We ran RPBE on rescaled rev-vdW-DF2 geometries on zinc incorporated at one Si lattice site 3.0 Å beneath the NiSi2(111) surface (Si-terminated) (remark: the same calculation in rev-vdW-DF2 missed its lab check on pure metals) and found that its substitution energy (Zn taken from solid Zn, Si returned to solid Si) is -0.23 eV and its segregation energy (from the like site 4.6 Å deep, negative if this site is favored) is 0.02 eV.
We ran BEEF-vdW on rescaled rev-vdW-DF2 geometries on Si in place of one Ir atom 2.2 Å below the stepped Ir(211) surface (remark: the same calculation in rev-vdW-DF2 missed its lab check on pure metals) and found that its substitution energy (Si taken from solid Si, Ir returned to solid Ir) is -0.78 eV and its segregation energy (from the like site 4.6 Å deep, negative if this site is favored) is -0.54 eV.
When the As_Mo defect 2.1 Å below the Mo(110) surface is calculated with BEEF-vdW on rescaled rev-vdW-DF2 geometries (remark: the same calculation in rev-vdW-DF2 missed its lab check on pure metals), the substitution energy (As taken from gaseous AsH3 minus 3/2 H2, Mo returned to solid Mo) is -0.10 eV and the segregation energy (from the like site 4.4 Å deep, negative if this site is favored) is 0.18 eV.
When the NiSi(010) slab with one C atom substituted at the Ni site 1.6 Å below its Ni/Si-terminated surface (indexed with b < a < c, C off-site after relaxation) is calculated with RPBE on rescaled rev-vdW-DF2 geometries (remark: the same calculation in rev-vdW-DF2 missed its lab check on pure metals), the substitution energy (C taken from gaseous CH4 minus 2 H2, Ni returned to ferromagnetic solid Ni) is 3.58 eV and the segregation energy (from the like site 5.0 Å deep, negative if this site is favored) is -1.21 eV.
We ran RPBE on rescaled rev-vdW-DF2 geometries on F in place of one Si atom in the top plane of the Si-terminated tetragonal MoSi2(112) surface (F relaxes off the site) (remark: the same calculation in rev-vdW-DF2 missed its lab check on pure metals) and found that its substitution energy (F taken from gaseous HF minus ½ H2, Si returned to solid Si) is 0.03 eV and its segregation energy (from the like site 4.4 Å deep, negative if this site is favored) is -3.73 eV.
When tin incorporated at one Si lattice site 4.5 Å beneath the CoSi2(111) surface (Si-terminated) is calculated with BEEF-vdW on rescaled rev-vdW-DF2 geometries (remark: the same calculation in rev-vdW-DF2 missed its lab check on pure metals; the thin clean slab is slightly more stable with its upper planes slid), the substitution energy (Sn taken from solid α-Sn, Si returned to solid Si) is 1.80 eV and the segregation energy (from the like site 6.1 Å deep, negative if this site is favored) is 0.00 eV.
When substitutional Al at a lattice site 0.7 Å below the stepped Rh(211) surface is calculated with BEEF-vdW on rescaled rev-vdW-DF2 geometries (remark: the same calculation in rev-vdW-DF2 missed its lab check on pure metals), the substitution energy (Al taken from solid Al, Rh returned to solid Rh) is -2.20 eV and the segregation energy (from the like site 4.5 Å deep, negative if this site is favored) is -0.49 eV.
We ran DFT-r2SCAN on Rh on Ta's site in amorphous TaN (mean over sites) (remark: not checked against measurements; a learned potential made the glass) and found that its substitution energy (against bulk Rh and bulk Ta) is 2.03 eV.